DFT (LDA) predicts that S2Se2SnZr [Pm] (remark: doubtful: it includes the strain energy of another functional's geometry) has a formation energy of -0.90 eV per atom. DFT (PBEsol) gives AuPtSr2 [P4/mmm] a resistivity times mean free path, ρλ (mean over directions) of 15.44 10⁻¹⁶ Ω m², a resistivity times mean free path, ρλ (in the basal plane) of 15.01 10⁻¹⁶ Ω m², a resistivity times mean free path, ρλ (along c) of 16.38 10⁻¹⁶ Ω m², a Poisson's ratio (Hill average) of 0.304, a longitudinal speed of sound in a polycrystal of 3.001 km/s and a transverse speed of sound in a polycrystal of 1.592 km/s. hybrid DFT (HSE06) predicts that AlAs4GaIn2 [I-4] (remark: doubtful: it includes the strain energy of another functional's geometry) has a formation energy of -0.46 eV per atom. rVV10 gives S6Se2Zr [C2/m] a formation energy of -0.44 eV per atom. HSE06+D3 predicts that BiFS [P3m1] (remark: doubtful: it relaxed to a cell whose proportions differ from the given one's by over 8%; without LO-TO splitting) has a highest zone-center phonon frequency of 285 cm⁻¹. DFT (r2SCAN) gives IO6PtRb [P312] (biaxially strained by +1.6% in the (11-20) plane) a lowest optical phonon at the zone centre (negative if imaginary) of 61.24 cm⁻¹, a mean electronic relative permittivity of 3.676 and a long-wavelength refractive index (mean over directions) of 1.917. MACE-MPA-0 (machine-learned potential) gives Cd2Ru [P4/mmm] (lattice parameters set to RuIn2 values) (remark: without LO-TO splitting) a highest zone-center phonon frequency of 209 cm⁻¹. DFT (PBEsol) predicts that carborundum (SiC) [Ama2] has a formation energy of 0.71 eV per atom. Experimentally, SiC (phase not stated) has a formation enthalpy of -0.337 eV/atom (298 K). PET-OMat-S (machine-learned potential) predicts that Li2NaRbS2 [P4mm] (remark: without LO-TO splitting) has a highest zone-center phonon frequency of 425 cm⁻¹. r2SCAN+SOC gives Cd4PdY [F-43m] a density of states within about 0.2 eV of the Fermi level of 0.619 states/eV per atom. DFT (PBEsol) predicts that MgGe3S2Se2 [R-3m] has an elastic Debye temperature of 375.4 K. DFT (r2SCAN) gives N4Ta2TiZr [P3m1] a volume of 10.7 Å³ per atom. DFT (LDA) predicts that BiCaMg2N [P4/mmm] (remark: doubtful: the cell and its end members may not have kept one structure) has an energy of mixing from Ca3NBi and Mg3NBi in the Pm-3m structure of 6.964 meV/atom. PET-OMat-S (machine-learned potential) gives AuLaNaP [F-43m] a longitudinal speed of sound in a polycrystal of 3.542 km/s, a transverse speed of sound in a polycrystal of 1.796 km/s and an elastic Debye temperature of 209.5 K. rVV10 gives α-germanium(II) selenide [Pnma] a lowest optical phonon at the zone centre (negative if imaginary) of 23.24 cm⁻¹. PBE0 predicts that Al2MgSe4 [I422] has a theoretical smallest direct gap of 2.197 eV. hybrid DFT (HSE06) gives Cd2Hg3Se8Zn3 [P3m1] a theoretical smallest direct gap of 0.722 eV. DD-RSH-CAM gives AlB3N4 [P-4m2] (-1.5% [110] uniaxial strain) a theoretical band gap of 5.37 eV. r2SCAN+rVV10 gives TiPtCuAl [F-43m] (on the lattice of TiNiCuAl) a theoretical band gap of 0.00 eV. PET-OMat-S+D3(BJ) (machine-learned potential) predicts that HISeTi [R3m] has a volume of 17.8 Å³ per atom. TPSS gives AlIn2Zr [I4/mmm] a density of states within about 0.2 eV of the Fermi level of 0.344 states/eV per atom and a mean Fermi velocity of 6.318 10⁵ m/s. RPA@r2SCAN gives ZnSiN2 [I-42d] a formation energy of -0.92 eV per atom. DFT (PBEsol) predicts that Ge12Si3Sn [P3m1] (biaxially strained by +3% in the (0001) plane) has a volume of 24.0 Å³ per atom. DFT (PBEsol) gives Al3AsP2 [I-4m2] (2 GPa) (remark: without LO-TO splitting) a highest zone-center phonon frequency of 446 cm⁻¹.